compound  symmetry  case  method  remark  result
monoclinic GaAl2N3(100) surface  C2/m, no. 12  6.2-Å-thick slab  r2SCAN meta-GGA  -  conduction band minimum below the vacuum level 2.72 eV
tetragonal MoPd3  I4/mmm, no. 139  -  OFR2  -  density of states N(E) averaged over approximately EF ± 0.2 eV 0.755 states/eV per atom; ⟨vF⟩ 3.787 10⁵ m/s
rhombohedral LuLaO2  R-3m, no. 166  -  SevenNet-l3i5 (machine-learned potential)  -  bulk elastic modulus 111 GPa
tetragonal TlInAl2Po4  I422, no. 97  -  HSE06 hybrid DFT  doubtful: the gap is so narrow that the bands may be inverted  harmonic mean of the directional hole effective masses 0.343 m_0
monoclinic Pd3AgZn(001) surface  C2/m, no. 12  21.1-Å-thick slab  r²SCAN+SOC  -  computed E_gap 0.00 eV
trigonal ZrNbCAs  P-3m1, no. 164  neutral Vac_As center, 32-atom cell, chemical potentials of the pure elements  MACE-MPA-0 (machine-learned potential)  -  formation energy 2.29 eV
stillwellite-type LaBSiO5  P31, no. 144  neutral He_i center, 24-atom cell, chemical potentials of the pure elements  DFT (PBEsol)  -  formation energy 0.92 eV
monoclinic Zn6STe5  Pm, no. 6  Hg_Zn center (site 5 of 6), on 1 of 12 sublattice sites  vdW-DF-cx  -  computed largest energy gap near the Fermi level 0.543 eV; computed HOMO-LUMO energy gap ΔEHL 0.543 eV
Hf4NbMoN6  Amm2  -  r²SCAN+SOC  doubtful: it includes the strain energy of another functional's geometry  formation energy per atom -1.52 eV per atom
monoclinic Si3CGe2  Cm, no. 8  neutral Vac_Si center (site 2 of 3), supercell size: 36 atoms  HSE03  -  density of states N(E) averaged over approximately EF ± 0.4 eV 0.081 states/eV per atom
hexagonal MgCu5  P6/mmm, no. 191  neutral Vac_Cu center (12-fold site), supercell size: 36 atoms  HSE12s  -  density of states N(E) averaged over approximately EF ± 0.4 eV 0.267 states/eV per atom
BaIrP  Cmce  -  DFT (PBEsol)  -  elastic Debye temperature θD 237.9 K
Hf2VTe6  C2/m  sheet, 1 layer  PBEsol+DMFT  -  computed E_gap 0.00 eV
rhombohedral RbZn4P3  R-3m, no. 166  Sb_P center (4-fold site), on 1 of 12 sublattice sites  PET-OMat-S (machine-learned potential)  -  substitution energy E_sub 0.86 eV
ThCr2Si2-type SrRh2As2(100) surface  -  6.0-Å-thick slab  r2SCAN meta-GGA  -  electron work function 4.11 eV
rhombohedral GaS  R-3m, no. 166  Ir_Ga center, on 1 of 14 sublattice sites  rVV10  -  net spin magnetic moment per cell 2 μ_B; maximum site-projected spin moment 0.854 μ_B